Calculated properties

Crystal; Space group; Case; Functional; Remark; Result
T-phase (P42/nmc) ZrO₂ (101) film with 3 layers of metal ions and vacuum on both sides; -; bare slab, Miller indices for a 3.6 × 3.6 × 5.2 Å cell; r2SCAN on r2SCAN+rVV10 geometries; not checked against measurements; "surface energy (mean of both faces) 1.23 J/m^2; relative energy with the bulk monoclinic (P21/c) phase set to zero 660.3 meV per cation; polymorph energy of the bulk from which the slab was cut, measured from the monoclinic (P21/c) bulk 79.8 meV per cation; absolute value of the vacuum-level discontinuity across the film 0.00 eV"
TiSi (201); Pnma; outer planes as cut: TiSi/Si/Si/TiSi at depths of 0.0/0.6/0.9/1.5 Å, axes: 6.5 × 3.6 × 5.0 Å; rev-vdW-DF2; not checked against measurements; "surface energy (at mid-range chemical potentials) 2.71 J/m^2; surface energy (Si-poor limit) 2.79 J/m^2; surface energy (Si-rich limit) 2.63 J/m^2"
m-Hf₀.₅Zr₀.₅O₂ (001) slab in vacuum (P21/c, 5 cation layers); -; alternating Hf and Zr planes, bare surfaces; one-shot HSE06 on r2SCAN+rVV10 orbitals and geometries; not checked against measurements; "surface energy (mean of both faces) 1.54 J/m^2; relative energy with the bulk monoclinic (P21/c) phase set to zero 510.8 meV per cation; polymorph energy of the bulk from which the slab was cut, measured from the monoclinic (P21/c) bulk 0.1 meV per cation"
RhSi (101); Pnma; outer planes as cut: Rh2/Si/Si/Si at depths of 0.0/0.2/0.7/1.8 Å, axes: 5.6 × 3.1 × 6.4 Å; optB88-vdW//rev-vdW-DF2; not checked against measurements; surface energy 2.12 J/m^2
m-HfO₂ (100) slab in vacuum (P21/c, 6 cation layers); -; added O coverage of 1 per 27 Å² on each face, bound as peroxide; PBEsol on r2SCAN+rVV10 geometries; not checked against measurements; "surface energy (mean of both faces, relative to the crystal and free O2 at 0 K) 2.02 J/m^2; energy above the monoclinic bulk (space group P21/c), with O₂ referenced to the free molecule at 0 K 572.5 meV per cation; E_ads per O bound as peroxide (vs. bare film + O₂, negative if favorable) 0.353 eV; absolute value of the vacuum-level discontinuity across the film 0.87 eV"
free-standing (100) film of 7 cation layers cut from body-centred tetragonal (P42/mnm) AlN; -; bare slab, Miller indices for a 5.3 × 5.3 × 3.1 Å cell; LDA on r2SCAN+rVV10 geometries; not checked against measurements; "surface energy (mean of both faces) 1.78 J/m^2; energy relative to bulk wurtzite (P63mc) 340.3 meV per cation; energy of the crystal that it was cut from relative to the bulk wurtzite (P63mc) phase 81.2 meV per cation; absolute value of the vacuum-level discontinuity across the film 0.00 eV"
(101̄0)-cut slab of B4 (wurtzite, P63mc) ZnO with 6 cationic layers and vacuum on both sides; -; 2×1 supercell, 1 H₂O adsorbed on each surface per 34 Å² cell; LDA on r2SCAN+rVV10 geometries; the same calculation in r2SCAN+rVV10 missed its lab check; "surface energy (mean of both faces, relative to the crystal and free H2O at 0 K) 0.41 J/m^2; total-energy change on adsorption per H₂O added to the pristine slab (negative if stabilizing) -1.518 eV"
NbAl₃ (110); I4/mmm; outer planes as cut: Al2/AlNb/Al2/AlNb at depths of 0.0/1.4/2.7/4.1 Å, axes: 3.8 × 3.8 × 8.6 Å; r2SCAN+rVV10//rev-vdW-DF2; not checked against measurements; surface energy (at mid-range chemical potentials) 1.68 J/m^2
HfSi (201); Pnma; outer planes as cut: Hf/Hf/HfSi/Si at depths of 0.0/0.1/0.7/1.4 Å, axes: 6.9 × 3.8 × 5.2 Å; r2SCAN+rVV10//rev-vdW-DF2; not checked against measurements; surface energy (at mid-range chemical potentials) 2.94 J/m^2
Ru (202̄3); P6₃/mmc; non-reconstructed, misoriented from (101̄1), terraces capped by a narrowly spaced plane pair, energetically preferred edge termination at the PBEsol level, its lowest-coordination site being Ru with 7 nearest neighbors; RPBE on rescaled PBEsol geometries; not checked against measurements; surface energy 2.79 J/m^2
free-standing (110)-cut slab of CaF₂-type CeO₂ (Fm-3m) containing 8 cation planes; -; clean slab with optimized in-plane lattice vectors, areas as cleaved; one-shot HSE06 on r2SCAN+rVV10 orbitals and geometries; not checked against measurements; "surface energy (mean of both faces) 1.09 J/m^2; energy relative to the bulk cubic (fluorite, Fm-3m) phase 353.3 meV per cation"
freestanding (100) film of orthorhombic TiO₂ (brookite, space group Pbca) with a thickness of 6 cation layers; -; indexed with a = 9.2 Å, b = 5.4 Å, c = 5.1 Å, coverage of 1 HF per 28 Å² on each surface; PBEsol on r2SCAN+rVV10 geometries; not checked against measurements; "surface energy (mean of both faces, relative to the crystal and free HF at 0 K) 0.13 J/m^2; total-energy change on adsorption per HF added to the pristine slab (negative if stabilizing) -1.532 eV"
β-Ga₂O₃(2̄01) slab in vacuum (6 cation layers, bulk space group C2/m); -; indexed on a 12.2 × 3.0 × 5.8 Å cell, 2×1 cell, with 2 × (O replaced by NH) on each face per 45 Å² cell; PBEsol on r2SCAN+rVV10 geometries; not checked against measurements; "surface energy (mean of both faces, relative to the crystal and free NH3 and H2O at 0 K) 1.16 J/m^2; energy relative to the bulk β (C2/m) phase and free NH3 and H2O at 0 K 270.5 meV per cation; reaction energy ΔE per replacement of O with NH on the pristine film, consuming NH₃ and releasing H₂O (negative if favourable) 0.343 eV"
CuAl₂ (211); I4/mcm; outer planes as cut: Cu/Cu/Al/Al at depths of 0.0/1.2/1.4/1.7 Å, axes: 6.0 × 6.0 × 4.9 Å; rev-vdW-DF2; not checked against measurements; "surface energy (at mid-range chemical potentials) 1.66 J/m^2; surface energy (Al-poor limit) 1.64 J/m^2; surface energy (Al-rich limit) 1.69 J/m^2"
ZrSi₂ (010); Cmcm; outer planes as cut: Zr/Si/Si/Zr at depths of 0.0/0.8/2.3/3.1 Å, axes: 3.7 × 14.8 × 3.7 Å; r2SCAN+rVV10//rev-vdW-DF2; not checked against measurements; surface energy (at mid-range chemical potentials) 2.40 J/m^2
NiSi (111); Pnma; outer planes as cut: Ni/Si/Ni/Si at depths of 0.0/0.7/1.0/1.1 Å, axes: 5.2 × 3.4 × 5.6 Å; optB88-vdW//rev-vdW-DF2; not checked against measurements; surface energy 1.73 J/m^2